CsKCa2P2 (No. 99) by PBEsol => elastic constant C13 17.25 GPa, elastic constant C33 40.29 GPa, elastic constant C44 3.15 GPa, median optical transition energy E_med 3.849 eV, ν_H 0.336
Sr2ZrO2S2 (No. 139) by LDA => elastic constant C13 34.58 GPa, elastic constant C33 145.9 GPa, elastic constant C44 37.52 GPa, ν_H 0.249, polycrystalline longitudinal sound velocity 6.143 km/s, polycrystalline transverse sound velocity 3.551 km/s
Ca2CdZnO2S2 (P3m1) by r²SCAN+rVV10 => elastic constant C13 53.77 GPa, elastic constant C33 115.3 GPa, elastic constant C44 32.70 GPa, ν_H 0.308, polycrystalline longitudinal sound velocity 5.525 km/s, polycrystalline transverse sound velocity 2.911 km/s
Cs2SiCl5Br (No. 107) by PBEsol => elastic constant C13 8.32 GPa, elastic constant C33 16.83 GPa, elastic constant C44 7.44 GPa, ν_H 0.271, polycrystalline longitudinal sound velocity 2.436 km/s, polycrystalline transverse sound velocity 1.366 km/s
MnNi5 (No. 189) by r2SCAN => elastic constant C13 112.0 GPa, elastic constant C33 374.4 GPa, elastic constant C44 68.25 GPa, maximum spin magnetic moment on a single atom 3.601 μB, ν_H 0.319, polycrystalline longitudinal sound velocity 5.824 km/s
BaIrCu2 (R-3m) by r2SCAN => elastic constant C13 21.60 GPa, elastic constant C33 116.9 GPa, elastic constant C44 8.54 GPa, ν_H 0.353
MgSc2Ir (No. 123) by r2SCAN => elastic constant C13 60.12 GPa, elastic constant C33 73.70 GPa, elastic constant C44 57.02 GPa, ν_H 0.281, polycrystalline longitudinal sound velocity 4.423 km/s, polycrystalline transverse sound velocity 2.442 km/s
Pt2Cu2Mn (No. 166), at the lattice parameters of Pt2Cu2Al by PBEsol => elastic constant C13 126.0 GPa, elastic constant C33 306.7 GPa, elastic constant C44 61.48 GPa, maximum spin magnetic moment on a single atom 3.316 μB, ν_H 0.322, polycrystalline longitudinal sound velocity 4.434 km/s
GaBN2 (R3m) by PBEsol => elastic constant C13 113.1 GPa, elastic constant C33 660.7 GPa, elastic constant C44 132.7 GPa, ν_H 0.269, empirical Vickers hardness estimate 20.28 GPa, polycrystalline longitudinal sound velocity 8.983 km/s
BaSrSbI (No. 160) by PBEsol => elastic constant C13 16.22 GPa, elastic constant C33 29.88 GPa, elastic constant C44 15.38 GPa, ν_H 0.263, polycrystalline longitudinal sound velocity 2.924 km/s, polycrystalline transverse sound velocity 1.658 km/s
HfAg (No. 129) by vdW-DF2 => elastic constant C13 84.78 GPa, elastic constant C33 105.4 GPa, elastic constant C44 61.01 GPa, ν_H 0.321, polycrystalline longitudinal sound velocity 3.633 km/s, polycrystalline transverse sound velocity 1.865 km/s
Be3ZnS2Te2 (No. 156) by PBEsol => elastic constant C13 33.24 GPa, elastic constant C33 160.1 GPa, elastic constant C44 32.64 GPa, ν_H 0.258, polycrystalline longitudinal sound velocity 5.227 km/s, polycrystalline transverse sound velocity 2.984 km/s
Fe7Mn3PdNi3 (P4mm) by PBEsol (remark: doubtful) => elastic constant C13 144.2 GPa, elastic constant C33 326.2 GPa, elastic constant C44 155.7 GPa, maximum spin magnetic moment on a single atom 2.656 μB, ν_H 0.257, polycrystalline longitudinal sound velocity 6.344 km/s
MgAu2CoC (No. 123) by PBEsol => elastic constant C13 107.3 GPa, elastic constant C33 234.0 GPa, elastic constant C44 27.42 GPa, maximum spin magnetic moment on a single atom 0.780 μB, ν_H 0.400, polycrystalline longitudinal sound velocity 4.091 km/s
Mo3Co2Cu3 (No. 155), at the lattice parameters of Mo3Rh2Cu3 by r2SCAN => elastic constant C13 89.77 GPa, elastic constant C33 318.5 GPa, elastic constant C44 30.67 GPa, maximum spin magnetic moment on a single atom 1.506 μB, ν_H 0.337, polycrystalline longitudinal sound velocity 4.837 km/s
BeCu2I4 (No. 121) by GFN1-xTB (tight binding) => elastic constant C13 22.21 GPa, elastic constant C33 45.38 GPa, elastic constant C44 20.10 GPa, ν_H 0.270, polycrystalline longitudinal sound velocity 3.009 km/s, polycrystalline transverse sound velocity 1.688 km/s
RePt2SSe5 (No. 156) by rVV10 => elastic constant C13 31.79 GPa, elastic constant C33 41.83 GPa, elastic constant C44 23.17 GPa, maximum spin magnetic moment on a single atom 0.842 μB, ν_H 0.276
Mg2LuSbO6 (No. 146) by PBEsol => elastic constant C13 93.02 GPa, elastic constant C33 240.3 GPa, elastic constant C44 90.72 GPa, ν_H 0.268, polycrystalline longitudinal sound velocity 6.472 km/s, polycrystalline transverse sound velocity 3.644 km/s
Bi2OS2 (P4/nmm) by HSE06+D3(BJ) => elastic constant C13 39.44 GPa, elastic constant C33 94.98 GPa, elastic constant C44 18.55 GPa, ν_H 0.301
Ni4Ag5 (No. 139) by PBEsol => elastic constant C13 130.8 GPa, elastic constant C33 196.3 GPa, elastic constant C44 75.74 GPa, maximum spin magnetic moment on a single atom 0.367 μB, ν_H 0.347, polycrystalline longitudinal sound velocity 4.580 km/s
Al3SbO7 (No. 160) by PBEsol => elastic constant C13 85.83 GPa, elastic constant C33 159.0 GPa, elastic constant C44 79.15 GPa, ν_H 0.285, polycrystalline longitudinal sound velocity 7.217 km/s, polycrystalline transverse sound velocity 3.955 km/s
Ta2WAl (No. 123) by PBEsol => elastic constant C13 154.3 GPa, elastic constant C33 312.8 GPa, elastic constant C44 112.2 GPa, ν_H 0.308, polycrystalline longitudinal sound velocity 4.794 km/s, polycrystalline transverse sound velocity 2.523 km/s
Gd3Co2Zn (No. 123), at the lattice parameters of Lu3Co2Zn by PBEsol => elastic constant C13 87.26 GPa, elastic constant C33 145.9 GPa, elastic constant C44 36.18 GPa, maximum spin magnetic moment on a single atom 7.033 μB, ν_H 0.354, polycrystalline longitudinal sound velocity 3.960 km/s
AgNi3Cu2 (No. 164), at the lattice parameters of CoNi3Cu2 by r2SCAN => elastic constant C13 168.0 GPa, elastic constant C33 434.3 GPa, elastic constant C44 65.80 GPa, maximum spin magnetic moment on a single atom 0.434 μB, ν_H 0.351, polycrystalline longitudinal sound velocity 6.048 km/s